Simulation summary

With PW6B95-D3(BJ)//ωB97X-D3(BJ), we obtain for an intermediate of the gas-phase ligand exchange Ru(MeCp)2 + Al(CH3)3 → Ru(MeCp)(CH3) + Al(MeCp)(CH3)2 (2S+1 = 1, both reactant-side and product-side bonds present) (remark: not checked against measurements) an enthalpy at 298 K relative to the separated reactants of 119.2 kJ/mol.

With r2SCAN+rVV10, we obtain for SiH2(NEt2)2 adsorbed on chlorinated rutile TiO2(110), with 2.6 terminal Cl and 2.6 bridging Cl per nm² (coverage 0.44 per nm², reacted: its Si on 1 O, rearranged, and in the adsorbate 1 Si-H bond opened and 1 N-H bond formed) (remark: not checked against measurements; depends on the slab's thickness; other products may be lower) a reactive adsorption energy from the gas (negative if exothermic) of -3.03 eV.

With PBEsol on HSE06 geometries, we obtain for palladium at the zirconium position (Pd_Zr) in monoclinic zirconium oxide (charge +2, spin 1, about C1 symmetry, nucleus: Zr with 7 O at 2.03 to 2.33 Å, 2.33 Å from the atom with the most spin) (remark: a lower, rearranged state exists) a net spin on the atom (in its Voronoi cell) of -0.018 electrons.

With r2SCAN on HSE06 geometries, we obtain for a gallium-site vacancy next to manganese at the gallium position (V_Ga–Mn_Ga) in wurtzite gallium(III) nitride (charge +2, spin 5/2, about Cs symmetry, nucleus: Ga with 4 N at 1.92 to 2.00 Å, 3.17 Å from the atom with the most spin, mean of 2 alike) (remark: a state with opposed spins is lower; the ground state is unsure) a quadrupole coupling eQVzz/h of ⁶⁹Ga of 26.6 MHz and a net spin on the atom (in its Voronoi cell) of 0.011 electrons.

Calculations on a Cl atom (bonded to Si; one of 2 alike) of intact adsorbed SiCl2 on Si(100)-(2×1), with one OH and one H on each dimer, and every OH on the same side of the row (coverage 0.85 per nm²) with r2SCAN on r2SCAN+rVV10 geometries (remark: the surface is metastable, as it has a lower form; at best metastable, as a reacted form is lower) yield a Bader charge of Cl (ground state) of -0.77 e, a Bader charge of Cl (with the core hole, counting its charge) of -0.03 e, an adsorbate's gain of Bader electrons with the core hole (which overstates the charge transfer) of 0.14 and a range of the initial-state Cl 2p3/2 shifts over the like atoms (highest less lowest) of 0.13 eV.

With r2SCAN meta-GGA, we obtain for a Zn atom (bonded to 4 O at 1.92 to 2.03 Å) in amorphous ternary oxide containing gallium and zinc in a mole ratio of 1 to 1 (defect-free, melt-quenched sample 6) (remark: such values missed their lab check; a learned potential made the glass) a quadrupole coupling C_Q of ⁶⁷Zn of 24.6 MHz and a field-gradient asymmetry η of 0.19.

Calculations on a Ga atom (bonded to 4 O; 3.90 Å from the defect) at an O vacancy (charge 0; the missing O was bonded to 2 In and 2 Ga; nearest metals Ga at 1.0 Å, Ga at 2.2 Å, In at 2.2 Å, In at 2.8 Å and Ga at 3.2 Å) in amorphous In-Ga oxide (In:Ga = 1:5) with HSE06 on r2SCAN geometries (remark: such values missed their lab check; a learned potential made the glass; the sign means little, as η is near 1) yield a quadrupole coupling C_Q of ⁷¹Ga of -23.3 MHz.

With HSE06 hybrid DFT, we obtain for a normal As–As bond in the vicinity of the GaAs(001)/Al2O3 interface (GaAs with As termination) (1.0 Å deep in GaAs, interface 1, top As-terminated GaAs(001)/Al2O3 interface) (remark: one site in one model; shallow levels aren't counted) a stable charge across the gap of GaAs of 0.00 e.

Calculations on O vacancy with added S near the amorphous HfO2/amorphous In2O3 interface (distance from interface 1 into the amorphous In2O3: 0.6 Å) with HSE06 hybrid DFT (remark: one site in one model; a lower state of another sort isn't counted; a lower structure may be missing; the passivant doesn't stay bonded at the defect; includes a wider rearrangement of the stack; not checked against measurements) yield a binding energy (positive if bound) relative to a free S atom (Fermi level at the VBM of amorphous In2O3) of 10.32 eV and a binding energy (positive if bound) relative to a free S atom (Fermi level at mid-gap of amorphous In2O3) of 6.25 eV.

With r2SCAN meta-GGA, we obtain for a Ga atom (bonded to 4 O; to 5 O without the defect; 2.02 Å from the defect) at an O vacancy (charge 0; the missing O was bonded to 3 Ga; nearest metals Ga at 1.4 Å, Ga at 1.6 Å, Ga at 2.0 Å, Ga at 2.8 Å and Zn at 3.1 Å) in amorphous ternary oxide containing gallium and zinc in a mole ratio of 5 to 1 (remark: such values missed their lab check; a learned potential made the glass) a quadrupole coupling C_Q of ⁷¹Ga of 15.6 MHz and a field-gradient asymmetry η of 0.73.

Calculations on Sc on Hf's site next to Y on Hf's site in monoclinic HfO2 in P21/c (charge 0, atom: Sc with 7 O at 2.06 to 2.29 Å, part of the defect) with r2SCAN ΔSCF (remark: such values missed their lab check, which had only other elements) yield a core-level Sc 2p binding-energy shift (relative to Sc on Hf's site at charge -1) of 0.27 eV, an initial-state part of the Sc 2p shift (relative to Sc on Hf's site at charge -1) of 0.29 eV and a final-state (screening) part of the Sc 2p shift (relative to Sc on Hf's site at charge -1) of -0.02 eV.

With r2SCAN+rVV10, we obtain for a surface O atom (bonded to H and In, and to Ga of the adsorbate; donating an H bond to O; 0.3 Å above the adsorbate-free surface's top heavy atom) beside the adsorbed product of the step O-GaEt2* + H2O → O-GaEt(OH)* + C2H6 (earlier: GaEt3 binds at O-H and loses Et as C2H6) on OH-terminated amorphous InGaZnO4 (6.9 OH nm⁻²) (coverage = 0.86/nm2) (remark: one small patch, and a learned potential made the glass; the surface is metastable, as it has a lower form; the product may have lower forms) a bond length O-H of 0.98 Å, a bond length O-In of 2.20 Å, a bond length O-Ga (to the adsorbate) of 1.93 Å and a hydrogen-bond length from H to its acceptor (donated to O) of 1.89 Å.